DFT results

Within HISS, the N_O-N_O associate in m-hafnium dioxide (3-fold Hf-coordinated O site (mean distance 2.08 Å) and 3-fold Hf-coordinated O site (mean distance 2.08 Å), total magnetic moment 1 μB for q = +1 and 0 μB for q = 0) (remark: it has rearranged away from the named sites; one charge is never the lowest (negative U); the host also self-traps holes; such values missed their lab check) is found to have a FWHM at 0 K of the luminescence from hole capture by a centre of charge 0 of 0.57 eV.
The Va_C-As_C associate in carbon (C) (Fd-3m) (overall spin moment 1 μB when the defect charge is 0, 0 μB when it is -1) was studied in DFT (r2SCAN) (remark: such values missed their lab check), where its FWHM at 0 K of the luminescence from electron capture by a centre of charge 0 equals 0.19 eV and its FWHM at 0 K of the luminescence from hole capture by a centre of charge -1 equals 0.13 eV.
Al on Si's site next to Te on Si's site in diamond cubic Si (Fd-3m) (net spin 0 μB at charge +1 and 1 μB at charge 0) was studied in HISS (remark: depends on the cell's size; such values missed their lab check), where its FWHM at 0 K of the luminescence from hole capture by a centre of charge 0 equals 0.06 eV.
The N_i-Fe_Ga associate in gallium(III) nitride (GaN) (overall spin moment 4 μB when the defect charge is +2, 3 μB when it is +1) was studied in DD-r2SCAN (remark: may be a broken-symmetry spin state; such values missed their lab check), where its FWHM at 0 K of the luminescence from electron capture by a centre of charge +2 equals 0.49 eV.